First-principles data

MoO2(C2H5)Br adsorbed on Mo(110) / rev-vdW-DF2 / d_C–C of the adsorbed species: 1.53 Å / carbon–hydrogen bond length in the adsorbate: 1.14 Å / longest Mo–O bond in the adsorbed species: 2.27 Å
gas-phase dissociation In(NMe3) → In + NMe3 / B2GP-PLYP-D3(BJ)//ωB97X-D3(BJ) (remark: not checked against measurements) / 0 K bond dissociation energy: 0.46 eV
ruthenium monoaluminide in Pm$\bar{3}$m, freestanding 0.95-nm-diameter nanowire oriented along the [100] direction, modeled as a periodic Al$_{8}$Ru$_{8}$ cell of 16 atoms / PBEsol on rescaled r²SCAN geometries (remark: functionals differ widely on its moments) / maximum magnetic moment per atomic site: 0.29 μB / min. on-site moment μ$_{min}$ (negative if antiparallel to μ$_{max}$): 0.00 μB / net magnetic moment per 16-atom cell (sum of atomic moments): 0.64 μB
gas-phase dissociative electron attachment e⁻ + SnMe(NH2) → SnMe⁻ + NH2 / r²SCAN-D4//ωB97X-D3(BJ) (remark: not checked against measurements) / E$_{th}$ (thermochemical, 0 K): 2.08 eV
an isolated pair of neutral Mn and Ni atoms, lowest electronic state found, head-on collision, by centre-of-mass energy / scalar-relativistic Hartree-Fock (remark: not checked against measurements) / distance of closest approach r$_{0}$ at E = 3000 eV: 0.3651 Å
disilicon dinitride oxide in Cmc2$_{1}$, point defect P$_{Si}$, charge -2, spin 1/2, about C1 symmetry, nucleus: Si with 1 O at 1.62 Å and 3 N at 1.72 to 1.74 Å, 2.74 Å from the atom with the most spin / hybrid DFT (HSE06) (remark: this charge is never the stable one) / N↑ − N↓ in the atom's Voronoi cell: 0.006 electrons / s-projected spin magnetization within the atom's PAW sphere: 0.001 electrons / p contribution to the site's PAW-sphere spin magnetisation: 0.001 electrons / d-orbital spin population in the atom's PAW sphere: 0.001 electrons
gas-phase dissociative ionization e⁻ + Et2O → OEt + C2H5⁺ + 2 e⁻, parent molecule: diethyl ether / ωB97M-V//ωB97X-D3(BJ) (remark: a structure keeps a stray imaginary mode) / E$_{th}$ (thermochemical, 0 K): 11.52 eV
zinc-blende indium(III) phosphide in F$\bar{4}$3m, point defect Pt$_{In}$, at the chemical-potential limit giving the lowest formation energy, Δμ(Pt) = -1.37 eV, Δμ(In) = -0.2 eV (elemental references) / r²SCAN+rVV10 with HSE06 band edges (remark: not checked against measurements) / E$_{form}$ at the VBM (q = +1): 2.58 eV / E$_{form}$ at the VBM (q = 0): 3.04 eV / E$_{form}$ at the VBM (q = -1): 3.91 eV / E$_{form}$ at the VBM (q = -2): 5.25 eV / defect formation energy E^f for a mid-gap Fermi level: 3.04 eV
a-InGaZnO (In:Ga:Zn = 4:2:3), Ga atom (bonded to 4 O; 2.62 Å from the defect) at an O vacancy (charge 0; the missing O was bonded to 2 In, 1 Ga and 1 Zn; nearest metals In at 1.7 Å, Zn at 1.9 Å, In at 2.5 Å, Ga at 2.6 Å and Zn at 3.5 Å) / LAK on r²SCAN geometries (remark: such values missed their lab check; a learned potential made the glass; it may ionize in a larger cell; the sign means little, as η is near 1) / ⁷¹Ga quadrupole coupling C_Q (eQV_zz/h): 26.9 MHz
reaction Co(acac)2* → Co(CH3C(O)CHC(CH2)O)(acac)* + H* on Co/Si-terminated CoSi(100), acac: acetylacetonate / harmonic transition-state theory on RPBE//rev-vdW-DF2 / log10(k$_{1}$/s⁻¹), forward step, T = 200 °C: 3.3 / log10(k$_{1}$/s⁻¹), forward step, T = 300 °C: 4.7 / log10(k$_{1}$/s⁻¹), forward step, T = 400 °C: 5.7 / log10 k$_{b}$ (s⁻¹ per site, unit coverages) at 300 °C: 9.9 / log10 of the reaction probability per gas-surface collision at 300 °C: -13.3
SnF$_{4}$(001), reaction Sn(HCOO)* + 3 F* → Sn vacancy + SnF3(HCOO)(g) at a top Sn atom (originally bonded to 6 F), lateral cell area of 1.65 nm² / rev-vdW-DF2//r²SCAN+rVV10 (remark: not checked against measurements) / desorption energy (E$_{des}$) of the etch product: 3.15 eV
the gas-phase ligand exchange MoO2I2 + AlCl3 → MoO2ClI + AlCl2I / ωB97X-D3(BJ) / length of the reacting Mo–I bond in the first reactant: 2.57 Å / MBO of the reacting Mo–I bond in reactant 1: 1.12 / Hirshfeld atomic charge on molybdenum in reactant 1: 0.75 e / separation between the Al and Cl atoms of the second reactant's reacting bond: 2.07 Å / Mayer bond order of the second reactant's reacting aluminum–chlorine bond: 1.27 / Hirshfeld charge at the Al center of the second reactant: 0.54 e
corundum (aluminium oxide), point defect F$_{O}$, charge 0, spin 1/2, about C2 symmetry, nucleus: Al with 6 O at 1.86 to 1.99 Å, 3.51 Å from the atom with the most spin, mean of 2 alike / PBEsol on HSE06 geometries (remark: this charge is never the stable one; the isotropic part lacks core polarization) / isotropic component of the aluminum-27 hyperfine interaction: 29.5 MHz / ²⁷Al dipolar hyperfine coupling b (A$_{∥}$ = a$_{iso}$ + 2b): 0.53 MHz
a-SiO$_{2}$ slab with 4.1 surface OH per nm², reaction O-H* + Si(OH)(OtBu)3 → O-Si(OtBu)3* + H2O (Si(OH)(OtBu)3 = tris(tert-butoxy)(hydroxy)silane), 1.45 nm² supercell, gas pressure 10 Pa / transition-state theory on optB88-vdW//r²SCAN+rVV10 (remark: r2SCAN+rVV10 missed its lab check on sticking probabilities; one patch of a glass that a learned potential made; the slab has a lower form; with estimated vibrations) / log₁₀ of the net reaction rate per surface site (s⁻¹) at 150 °C, side reactions ignored: -7.5 / log₁₀ of the net reaction rate per surface site (s⁻¹) at 250 °C, side reactions ignored: -3.7 / log₁₀ of the net reaction rate per surface site (s⁻¹) at 350 °C, side reactions ignored: -2.4 / log₁₀ of the net reaction rate per surface site (s⁻¹) at 450 °C, side reactions ignored: -2.5
Dy-doped layered hexagonal GaN (16.7% of cation sites, layers held flat), cell and ions relaxed to zero stress, single Ga$_{40}$Dy$_{8}$N$_{48}$ SQS cell / DFT (r2SCAN) (remark: not checked against measurements) / lattice parameter a: 3.419 Å / c-axis lattice parameter: 4.807 Å
a-GaZnO (Ga:Zn = 1:5), O atom (bonded to 1 Ga and 2 Zn; 2.80 Å from the defect) at an O vacancy holding one H (charge +1; as H on metal; the missing O was bonded to 4 Zn; nearest metals Zn at 1.7 Å, Zn at 2.1 Å, Zn at 2.7 Å, Zn at 2.7 Å and Ga at 3.2 Å) / DFT (r2SCAN) (remark: not checked against measurements; a learned potential made the glass; without the cell's charged background, about 0.2 eV higher per unit of positive charge; with the core hole its sign may differ) / O 1s XPS binding energy shift (initial-state approximation) referenced to the mean of all O sites in the defect-free film: -0.22 eV / initial-state contribution to the O 1s binding energy shift, referenced to the same atom with no defect present: -0.09 eV